At the PBEsol level, double perovskite La2NiO6Pt shows a cell volume per atom of 12.2 A^3/atom.
According to PBEsol, tellurium at the arsenic position (Te_As) in AsBiK4Na2 (#187) (1 in 4) (remark: doubtful) has a net magnetic moment of the simulation cell (spin only) of 0.235 μB and a maximum site-projected spin moment of 0.007 μB.
At the r²SCAN level, bismuth at the arsenic position (Bi_As) (site 2 of 3) in Al2As5Ga4P (#146) (1 in 20) shows a cell parameter a of 6.912 Å, a lattice parameter c of 19.73 Å, a mean distance between the dopant and its 4 nearest neighbours of 2.653 Å and a ΔV/V (per-atom volumes) of 1.396 %.
At the PBEsol level, a slab model of the (010) surface of MoO8VW2 (about 10 Å thick (on the ordered crystal's own axes), with S for the outermost O) (remark: doubtful: the cells may be in different spin or electronic states, so their differences needn't come from the stated change) shows a net magnetic moment μ of 0.02 μB/atom.
At the r²SCAN level, niobium at the iridium position (Nb_Ir) in Ca4IrO6 (#167) (1 in 4) shows a cell parameter a of 9.343 Å, a lattice parameter c of 11.21 Å, a mean distance between the dopant and its 6 nearest neighbours of 1.992 Å and a ΔV/V (per-atom volumes) of 1.080 %.
At the EAM (force field) level, AlCo3Mo2Ti6 (#65) shows a speed of sound (shear waves, polycrystal) of 2.488 km/s and an elastic-constant Debye temperature TD of 333.4 K.
At the PBEsol level, a (0001)-oriented Sn2V surface (#180) (12.1 Å film) (remark: doubtful) shows an E_vac − EF of 4.21 eV.
According to r²SCAN, the neutral iridium vacancy (Vac_Ir) in IrRu5V2 (#38) (32-atom cell) has an electronic density of states near the Fermi level (within about 0.4 eV) of 1.050 states/eV per atom.